the intermediate in the aqueous cleavage of the Si-O bond of Si((CH2)3NH2)(OH)2-OSiH3 (a cluster model of a low-k film or a silane's monolayer) by HF2⁻ (3 further explicit waters, etchant at 1 mol/L, associative path; at this point: adduct) was studied in ωB97M-V/SMD//B3LYP-D4, where its Wiberg bond index of the Si–O bond to the leaving group equals 0.48, its central Si atomic charge (IAO) equals 1.80 e, its IAO charge on the leaving O equals -1.03 e and its Wiberg bond index of the newly formed Si–F bond equals 0.45.
Within ωB97M-V/SMD//B3LYP-D4, the first intermediate in the aqueous cleavage of the Si-O bond of Si(NHSiH3)(OSiH3)(OH)-OSiH3 (a cluster model of silicon oxynitride) by HF (3 further explicit waters, etchant at 1 mol/L, associative path; at this point: adduct) is found to have a Wiberg bond index of the Si–O bond to the leaving group of 0.48, a central Si atomic charge (IAO) of 1.86 e, an IAO charge on the leaving O of -0.98 e and a Wiberg bond index of the newly formed Si–F bond of 0.48.
the second intermediate in the aqueous cleavage of the Si-O bond of Si(NH2)(OH)2-OSiH3 (a cluster model of silicon oxynitride) by HF2⁻ (3 further explicit waters, etchant at 1 mol/L, associative path; at this point: adduct) was studied in ωB97M-V/SMD//B3LYP-D4, where its Wiberg bond index of the Si–O bond to the leaving group equals 0.57, its central Si atomic charge (IAO) equals 1.88 e and its IAO charge on the leaving O equals -1.03 e.
the second transition state in the aqueous cleavage of the Si-O bond of Si(OSiH3)(OH)F-OSiH3 (a cluster model of SiO2) by HF (3 further explicit waters, etchant at 1 mol/L, associative path; at this point: H transfer) was studied in ωB97M-V/SMD//B3LYP-D4, where its Wiberg bond index of the Si–O bond to the leaving group equals 0.46, its central Si atomic charge (IAO) equals 1.97 e and its IAO charge on the leaving O equals -0.91 e.
Within ωB97M-V/SMD//B3LYP-D4, the first intermediate in the aqueous cleavage of the Si-O bond of Si(NHSiH3)2(OH)-OSiH3 (a cluster model of silicon oxynitride) by acid hydrolysis with H3O⁺ (3 further explicit waters, etchant at 1 mol/L, associative path; at this point: adduct) is found to have a Wiberg bond index of the Si–O bond to the leaving group of 0.66, a central Si atomic charge (IAO) of 1.81 e and an IAO charge on the leaving O of -1.02 e.
the intermediate in the aqueous cleavage of the Si-O bond of Si(CH2CH2CF3)(OH)2-OSiH3 (a cluster model of a low-k film or a silane's monolayer) by F⁻ (3 further explicit waters, etchant at 1 mol/L, associative path; at this point: adduct) was studied in ωB97M-V/SMD//B3LYP-D4, where its Wiberg bond index of the Si–O bond to the leaving group equals 0.51, its central Si atomic charge (IAO) equals 1.82 e, its IAO charge on the leaving O equals -1.02 e and its Wiberg bond index of the newly formed Si–F bond equals 0.45.
Within ωB97M-V/SMD//B3LYP-D4, the second transition state in the aqueous cleavage of the Si-O bond of Si(OSiH3)3-OH (a cluster model of SiO2) by OH⁻ (3 further explicit waters, etchant at 1 mol/L, associative path; at this point: Si-O breaks and 2 H transfers) is found to have a Wiberg bond index of the Si–O bond to the leaving group of 0.29, a central Si atomic charge (IAO) of 1.87 e and an IAO charge on the leaving O of -0.76 e.
the third transition state in the aqueous cleavage of the Si-O bond of SiF3-OAs(OH)2 (a cluster model of arsenic-doped oxide) by acid hydrolysis with H3O⁺ (3 further explicit waters, etchant at 1 mol/L, associative path; at this point: H transfer) was studied in ωB97M-V/SMD//B3LYP-D4, where its Wiberg bond index of the Si–O bond to the leaving group equals 0.51, its central Si atomic charge (IAO) equals 2.02 e and its IAO charge on the leaving O equals -0.86 e.
Within ωB97M-V/SMD//B3LYP-D4, the third transition state in the aqueous cleavage of the Si-O bond of SiF3-OAs(OH)2 (a cluster model of arsenic-doped oxide) by water (helped by H3PO4) (3 further explicit waters, etchant at 1 mol/L, associative path; at this point: H transfer) is found to have a Wiberg bond index of the Si–O bond to the leaving group of 0.51, a central Si atomic charge (IAO) of 2.02 e and an IAO charge on the leaving O of -0.85 e.
Within ωB97M-V/SMD//B3LYP-D4, the fourth transition state in the aqueous cleavage of the Si-O bond of SiF2-O in the ring SiF2O(SiH2O)3 (a cluster model of SiO2) by acid hydrolysis with H3O⁺ (3 further explicit waters, etchant at 1 mol/L, associative path; at this point: Si-O breaks) is found to have a Wiberg bond index of the Si–O bond to the leaving group of 0.21, a central Si atomic charge (IAO) of 2.02 e and an IAO charge on the leaving O of -0.86 e.
Within ωB97M-V/SMD//B3LYP-D4, the first intermediate in the aqueous cleavage of the Si-O bond of SiH(OH)2-OSiH3 (a cluster model of hydrogen silsesquioxane) by H3PO4 (3 further explicit waters, etchant at 1 mol/L, associative path; at this point: adduct) is found to have a Wiberg bond index of the Si–O bond to the leaving group of 0.69, a central Si atomic charge (IAO) of 1.63 e and an IAO charge on the leaving O of -1.02 e.
the first intermediate in the aqueous cleavage of the Si-O bond of Si(OCH3)2(CH2OC(O)(C(CH3)(=CH2)))-OCH3 by acid hydrolysis with H3O⁺ (3 further explicit waters, etchant at 1 mol/L, associative path; at this point: adduct) was studied in ωB97M-V/SMD//B3LYP-D4, where its Wiberg bond index of the Si–O bond to the leaving group equals 0.74, its central Si atomic charge (IAO) equals 1.74 e and its IAO charge on the leaving O equals -0.75 e.
the first transition state in the aqueous cleavage of the Si-O bond of SiF3-OB(OH)3⁻ (a cluster model of borosilicate glass) by HF with H3O⁺ (3 further explicit waters, etchant at 1 mol/L, its parts already together, associative path; at this point: Si-F forms and H transfer) was studied in ωB97M-V/SMD//B3LYP-D4, where its Wiberg bond index of the Si–O bond to the leaving group equals 0.82, its central Si atomic charge (IAO) equals 2.09 e, its IAO charge on the leaving O equals -0.89 e and its WBI(Si–F, forming) equals 0.14.
the second transition state in the aqueous cleavage of the Si-O bond of Si(OH)3-OH by two HF (3 further explicit waters, etchant at 1 mol/L, its parts already together, associative path; at this point: 3 H transfers) was studied in ωB97M-V/SMD//B3LYP-D4, where its Wiberg bond index of the Si–O bond to the leaving group equals 0.41, its central Si atomic charge (IAO) equals 1.93 e and its IAO charge on the leaving O equals -0.74 e.
Within ωB97M-V/SMD//B3LYP-D4, the second transition state in the aqueous cleavage of the Si-O bond of Si(OH)3-OB(OH)3⁻ (a cluster model of borosilicate glass) by acid hydrolysis with H3O⁺ (3 further explicit waters, etchant at 1 mol/L, associative path; at this point: Si-O breaks and 2 H transfers) is found to have a Wiberg bond index of the Si–O bond to the leaving group of 0.34, a central Si atomic charge (IAO) of 1.88 e and an IAO charge on the leaving O of -0.73 e.
the second transition state in the aqueous cleavage of the Si-O bond of Si(OSiH3)2(OH)-OSiH3 (a cluster model of SiO2) by H2O2 (keeping its O-O bond) (3 further explicit waters, etchant at 1 mol/L, associative path; at this point: H transfer) was studied in ωB97M-V/SMD//B3LYP-D4, where its Wiberg bond index of the Si–O bond to the leaving group equals 0.43, its central Si atomic charge (IAO) equals 1.85 e and its IAO charge on the leaving O equals -0.91 e.
the third transition state in the aqueous cleavage of the Si-O bond of Si(OH)3-OAl(OH)2(H2O) (a cluster model of a silicate of Al) by HF (3 further explicit waters, etchant at 1 mol/L, associative path; at this point: H transfer) was studied in ωB97M-V/SMD//B3LYP-D4, where its Wiberg bond index of the Si–O bond to the leaving group equals 0.65, its central Si atomic charge (IAO) equals 1.93 e and its IAO charge on the leaving O equals -0.97 e.
Within ωB97M-V/SMD//B3LYP-D4, the Si(OH)<sub>2</sub>F-OSiH<sub>3</sub> cluster model of SiO<sub>2</sub> in the second intermediate state of silicon–oxygen bond scission by H<sub>2</sub>PO<sub>4</sub>⁻ in water (3 further explicit waters, etchant at 1 mol/L, associative path; at this point: adduct) is found to have a Wiberg bond index of the Si–O bond to the leaving group of 0.34, a central Si atomic charge (IAO) of 1.93 e and an IAO charge on the leaving O of -0.86 e.
the second transition state in the aqueous cleavage of the Si-O bond of SiF-O at a corner of the cage Si4O6, whose other corners bear H (a cluster model of SiO2) by HF with H3O⁺ (3 further explicit waters, etchant at 1 mol/L, its parts already together, associative path; at this point: Si-O breaks and H transfer) was studied in ωB97M-V/SMD//B3LYP-D4, where its Wiberg bond index of the Si–O bond to the leaving group equals 0.37, its central Si atomic charge (IAO) equals 1.98 e and its IAO charge on the leaving O equals -0.93 e.
the first transition state in the aqueous cleavage of the Si-O bond of Si(C2H5)(OH)2-OSiH3 (a cluster model of a low-k film or a silane's monolayer) by acid hydrolysis with H3O⁺ (3 further explicit waters, etchant at 1 mol/L, associative path; at this point: Si-O forms and 2 H transfers) was studied in ωB97M-V/SMD//B3LYP-D4, where its Wiberg bond index of the Si–O bond to the leaving group equals 0.47, its central Si atomic charge (IAO) equals 1.78 e, its IAO charge on the leaving O equals -0.88 e and its WBI(Si–O, forming) equals 0.32.
the first transition state in the aqueous cleavage of the Si-O bond of Si(OH)2-O in the ring Si(OH)2O(SiH2O)4 (a cluster model of SiO2) by acid hydrolysis with H3O⁺ (3 further explicit waters, etchant at 1 mol/L, associative path; at this point: Si-O forms) was studied in ωB97M-V/SMD//B3LYP-D4, where its Wiberg bond index of the Si–O bond to the leaving group equals 0.65, its central Si atomic charge (IAO) equals 1.91 e, its IAO charge on the leaving O equals -1.02 e and its WBI(Si–O, forming) equals 0.23.
Within ωB97M-V/SMD//B3LYP-D4, the intermediate formed during Si–O scission of Si(OH)<sub>3</sub>-OSiH<sub>3</sub> (SiO<sub>2</sub> model cluster) by OH⁻ in water (4 further explicit waters, etchant at 1 mol/L, associative path; at this point: adduct) is found to have a Wiberg bond index of the Si–O bond to the leaving group of 0.51, a central Si atomic charge (IAO) of 1.85 e and an IAO charge on the leaving O of -1.02 e.
Within ωB97M-V/SMD//B3LYP-D4, the third intermediate in the aqueous cleavage of the Si-O bond of Si(CH3)(OH)2-OSi(OH)3 (a cluster model of a low-k organosilicate) by HF with H3O⁺ (3 further explicit waters, etchant at 1 mol/L, its parts already together, associative path; at this point: adduct) is found to have a Wiberg bond index of the Si–O bond to the leaving group of 0.30, a central Si atomic charge (IAO) of 1.85 e, an IAO charge on the leaving O of -0.87 e and a Wiberg bond index of the newly formed Si–F bond of 0.53.
Within ωB97M-V/SMD//B3LYP-D4, transition state 2 of the aqueous-phase Si(OH)<sub>3</sub>-OSi(OH)<sub>3</sub> + HCl reaction (Si–O scission, cluster model of SiO<sub>2</sub>) (3 further explicit waters, etchant at 1 mol/L, its parts already together, associative path; at this point: Si-O breaks) is found to have a Wiberg bond index of the Si–O bond to the leaving group of 0.26, a central Si atomic charge (IAO) of 1.76 e and an IAO charge on the leaving O of -0.88 e.
the second transition state in the aqueous cleavage of the Si-O bond of Si(OH)3-OB(OH)3⁻ (a cluster model of borosilicate glass) by HF2⁻ (3 further explicit waters, etchant at 1 mol/L, associative path; at this point: Si-O breaks and 2 H transfers) was studied in ωB97M-V/SMD//B3LYP-D4 (remark: continuum solvation is poor at so high a charge), where its Wiberg bond index of the Si–O bond to the leaving group equals 0.44, its central Si atomic charge (IAO) equals 1.90 e and its IAO charge on the leaving O equals -0.81 e.
Within ωB97M-V/SMD//B3LYP-D4, the first transition state in the aqueous cleavage of the Si-O bond of Si(OH)3-OH by acetic acid (3 further explicit waters, etchant at 1 mol/L, associative path; at this point: Si-O forms and H transfer) is found to have a Wiberg bond index of the Si–O bond to the leaving group of 0.70, a central Si atomic charge (IAO) of 1.90 e, an IAO charge on the leaving O of -0.88 e and a WBI(Si–O, forming) of 0.36.
the transition state in the aqueous cleavage of the Si-O bond of Si(OSiH3)2(SiH3)-OSiH3 (a cluster model of silicon's native oxide) by water (helped by H3PO4) (3 further explicit waters, etchant at 1 mol/L, direct path with no adduct; at this point: Si-O forms, Si-O breaks and 3 H transfers) was studied in ωB97M-V/SMD//B3LYP-D4, where its Wiberg bond index of the Si–O bond to the leaving group equals 0.41, its central Si atomic charge (IAO) equals 1.47 e, its IAO charge on the leaving O equals -0.88 e and its WBI(Si–O, forming) equals 0.37.
Within ωB97M-V/SMD//B3LYP-D4, the third intermediate in the aqueous cleavage of the Si-O bond of SiF3-OSi(OH)3 (a cluster model of SiO2) by NH2O⁻ (3 further explicit waters, etchant at 1 mol/L, associative path; at this point: adduct) is found to have a Wiberg bond index of the Si–O bond to the leaving group of 0.55, a central Si atomic charge (IAO) of 1.91 e and an IAO charge on the leaving O of -1.05 e.
Within ωB97M-V/SMD//B3LYP-D4, the third transition state in the aqueous cleavage of the Si-O bond of Si(OSiH3)3-OH (a cluster model of SiO2) by NH2OH (by its O) (3 further explicit waters, etchant at 1 mol/L, associative path; at this point: Si-O breaks) is found to have a Wiberg bond index of the Si–O bond to the leaving group of 0.21, a central Si atomic charge (IAO) of 1.88 e and an IAO charge on the leaving O of -0.73 e.
Within ωB97M-V/SMD//B3LYP-D4, the second transition state in the aqueous cleavage of the Si-O bond of Si(OH)3-OSi(OH)3 (a cluster model of SiO2) by H3PO4 with H3O⁺ (3 further explicit waters, etchant at 1 mol/L, its parts already together, associative path; at this point: Si-O breaks and 2 H transfers) is found to have a Wiberg bond index of the Si–O bond to the leaving group of 0.41, a central Si atomic charge (IAO) of 1.89 e and an IAO charge on the leaving O of -0.92 e.
Within ωB97M-V/SMD//B3LYP-D4, the first activated complex formed as HF splits the silicon–oxygen bond of Si(OSiH<sub>3</sub>)(OH)F-OSiH<sub>3</sub> (a cluster mimicking SiO<sub>2</sub>) in aqueous solution (3 further explicit waters, etchant at 1 mol/L, associative path; at this point: Si-F forms and 2 H transfers) is found to have a Wiberg bond index of the Si–O bond to the leaving group of 0.72, a central Si atomic charge (IAO) of 1.96 e, an IAO charge on the leaving O of -1.02 e and a WBI(Si–F, forming) of 0.19.
TS3 for Si–O bond cleavage in Si(OH)<sub>3</sub>-OSiH<sub>3</sub> (SiO<sub>2</sub> cluster model) by aqueous H<sub>2</sub>PO<sub>4</sub>⁻ (3 further explicit waters, etchant at 1 mol/L, associative path; at this point: Si-O breaks) was studied in ωB97M-V/SMD//B3LYP-D4, where its Wiberg bond index of the Si–O bond to the leaving group equals 0.17, its central Si atomic charge (IAO) equals 1.90 e and its IAO charge on the leaving O equals -0.88 e.